Calculated properties

In2SSe (space group R3m), +1.5% uniaxial strain parallel to [0001] | PBE+D3(BJ) (remark: without LO-TO splitting) | ω_max(Γ) 263 1/cm
S2Se2SnTa (space group P3m1), -2.4% (0001) biaxial strain | DFT (r2SCAN) | N(E) within ~0.2 eV of E_F 0.288 states/eV per atom
AlO6Pb2Ta (space group P4/mmm) | MACE-MPA-0 (machine-learned potential) (remark: without LO-TO splitting) | ω_max(Γ) 676 1/cm
rock-salt NbC (space group Fm-3m) | PW91+SOC | calculated E_g 0.00 eV [experimental value: band gap = 0 eV (NaCl type, a metal, no gap)]